At the r2SCAN with HSE06's shift level, melt-quenched amorphous Si₀.₇₄Y₀.₂₆O₁.₈₇ (remark: a learned potential made the glass) shows a calculated Tauc band gap of 6.59 eV and a refractive index at 633 nm of 1.602.

According to r2SCAN with HSE06's shift, melt-quenched amorphous Ge₀.₂₁Te₀.₃₅Se₀.₄₄ (remark: a learned potential made the glass; this method failed a lab check: Tauc gap, between like materials) has a calculated Tauc band gap of 1.12 eV.

According to r2SCAN with HSE06's shift, melt-quenched amorphous La₀.₈₃Hf₀.₁₇O₁.₅₈₅ (remark: a learned potential made the glass) has a calculated Tauc band gap of 5.03 eV and a refractive index at 633 nm of 2.095.

At the r2SCAN with HSE06's shift level, melt-quenched amorphous Si₀.₄₁Te₀.₅₉ (remark: a learned potential made the glass; this method failed a lab check: Tauc gap, between like materials) shows a calculated Tauc band gap of 1.18 eV.

At the r2SCAN with HSE06's shift level, amorphous Al63Y16Si14Hf7 oxide (remark: a learned potential made the glass) shows a calculated Tauc band gap of 6.09 eV and a refractive index at 633 nm of 1.730.

According to r2SCAN with HSE06's shift, melt-quenched amorphous Al₀.₃₉Si₀.₃₁Hf₀.₂₁Zr₀.₀₉O₁.₈₀₅ (remark: a learned potential made the glass) has a calculated Tauc band gap of 5.78 eV and a refractive index at 633 nm of 1.773.

According to r2SCAN with HSE06's shift, amorphous Hf40La25Ti25Al10 oxide (remark: a learned potential made the glass) has a calculated Tauc band gap of 4.52 eV and a refractive index at 633 nm of 2.090.

According to r2SCAN with HSE06's shift, amorphous Ta62Al27Ba11 oxide (remark: a learned potential made the glass) has a calculated Tauc band gap of 4.90 eV and a refractive index at 633 nm of 1.934.

According to r2SCAN with HSE06's shift, melt-quenched amorphous Ti₀.₆₄Ta₀.₃₁Si₀.₀₅O₂.₁₅₅ (remark: a learned potential made the glass) has a calculated Tauc band gap of 4.19 eV and a refractive index at 633 nm of 2.240.

According to r2SCAN with HSE06's shift, melt-quenched amorphous SiZrBOxNy (Si:Zr:B = 67:24:9, O:N = 84:16) (remark: a learned potential made the glass) has a calculated Tauc band gap of 4.72 eV and a refractive index at 633 nm of 1.743.

According to r2SCAN with HSE06's shift, melt-quenched amorphous Al₀.₅Hf₀.₃₆Ta₀.₁₄O₁.₈₂ (remark: a learned potential made the glass) has a calculated Tauc band gap of 5.36 eV and a refractive index at 633 nm of 1.920.

At the r2SCAN with HSE06's shift level, melt-quenched amorphous Hf₀.₄₅Y₀.₃₁Zr₀.₂₄O₁.₈₄₅ (remark: a learned potential made the glass) shows a calculated Tauc band gap of 5.38 eV and a refractive index at 633 nm of 2.074.

According to r2SCAN with HSE06's shift, amorphous Ta64Hf36 oxide (remark: a learned potential made the glass) has a calculated Tauc band gap of 4.79 eV and a refractive index at 633 nm of 2.056.

At the r2SCAN with HSE06's shift level, amorphous Zr75W25 oxide (remark: a learned potential made the glass) shows a calculated Tauc band gap of 4.17 eV and a refractive index at 633 nm of 2.147.

At the r2SCAN with HSE06's shift level, amorphous Hf57Ti23W20 oxide (remark: a learned potential made the glass) shows a calculated Tauc band gap of 4.08 eV and a refractive index at 633 nm of 2.111.

At the r2SCAN with HSE06's shift level, melt-quenched amorphous Al₀.₄Si₀.₄Ca₀.₂O₁.₆ (remark: a learned potential made the glass) shows a calculated Tauc band gap of 6.32 eV and a refractive index at 633 nm of 1.586.

At the r2SCAN with HSE06's shift level, melt-quenched amorphous Ge₀.₂₇Se₀.₇₃ (remark: a learned potential made the glass; this method failed a lab check: Tauc gap, between like materials) shows a calculated Tauc band gap of 1.93 eV.

At the r2SCAN with HSE06's shift level, melt-quenched amorphous SiBOxNy (Si:B = 80:20, O:N = 74:26) (remark: a learned potential made the glass) shows a calculated Tauc band gap of 5.28 eV and a refractive index at 633 nm of 1.598.

According to r2SCAN with HSE06's shift, amorphous Zr56Ba44 oxide (remark: a learned potential made the glass) has a calculated Tauc band gap of 5.10 eV and a refractive index at 633 nm of 1.979.

At the r2SCAN with HSE06's shift level, melt-quenched amorphous Sn₀.₈In₀.₁₂Zn₀.₀₈O₁.₈₆ (remark: a learned potential made the glass) shows a calculated Tauc band gap of 2.21 eV and a refractive index at 633 nm of 2.080.

At the r2SCAN with HSE06's shift level, melt-quenched amorphous Si₀.₅₄B₀.₃₅Ti₀.₁₁O₁.₈₂₅ (remark: a learned potential made the glass) shows a calculated Tauc band gap of 4.82 eV and a refractive index at 633 nm of 1.563.

At the r2SCAN with HSE06's shift level, amorphous La39Sc39Hf22 oxide (remark: a learned potential made the glass) shows a calculated Tauc band gap of 5.45 eV and a refractive index at 633 nm of 2.068.

According to r2SCAN with HSE06's shift, melt-quenched amorphous SiYAlOxNy (Si:Y:Al = 63:25:12, O:N = 77:23) (remark: a learned potential made the glass) has a calculated Tauc band gap of 5.38 eV and a refractive index at 633 nm of 1.783.

According to r2SCAN with HSE06's shift, melt-quenched amorphous SiBOxNy (Si:B = 78:22, O:N = 61:39) (remark: a learned potential made the glass) has a calculated Tauc band gap of 5.56 eV and a refractive index at 633 nm of 1.657.

According to r2SCAN with HSE06's shift, melt-quenched amorphous SiBOxNy (Si:B = 79:21, O:N = 89:11) (remark: a learned potential made the glass) has a calculated Tauc band gap of 6.17 eV and a refractive index at 633 nm of 1.513.

According to r2SCAN with HSE06's shift, melt-quenched amorphous Si₀.₇₁P₀.₁₅Zr₀.₁₄O₂.₀₇₅ (remark: a learned potential made the glass) has a calculated Tauc band gap of 6.02 eV and a refractive index at 633 nm of 1.561.

According to r2SCAN with HSE06's shift, melt-quenched amorphous Hf₀.₅₆Si₀.₂₃Al₀.₂₁O₁.₈₉₅ (remark: a learned potential made the glass) has a calculated Tauc band gap of 5.76 eV and a refractive index at 633 nm of 1.896.

At the r2SCAN with HSE06's shift level, melt-quenched amorphous Ge₀.₁₅Te₀.₅₅S₀.₃ (remark: a learned potential made the glass; this method failed a lab check: Tauc gap, between like materials) shows a calculated Tauc band gap of 0.802 eV.

At the r2SCAN with HSE06's shift level, amorphous Hf44Al23Si18Zr15 oxide (remark: a learned potential made the glass) shows a calculated Tauc band gap of 5.58 eV and a refractive index at 633 nm of 1.913.

According to r2SCAN with HSE06's shift, melt-quenched amorphous Si₀.₂₆As₀.₁₄Te₀.₄₈S₀.₁₂ (remark: a learned potential made the glass; this method failed a lab check: Tauc gap, between like materials) has a calculated Tauc band gap of 1.15 eV.

At the r2SCAN with HSE06's shift level, melt-quenched amorphous Hf₀.₉Zr₀.₁Ox (remark: a learned potential made the glass) shows a calculated Tauc band gap of 5.28 eV and a refractive index at 633 nm of 2.115.

According to r2SCAN with HSE06's shift, melt-quenched amorphous Ta₀.₅₉La₀.₃₃Ge₀.₀₈O₂.₁₃ (remark: a learned potential made the glass) has a calculated Tauc band gap of 4.99 eV and a refractive index at 633 nm of 2.029.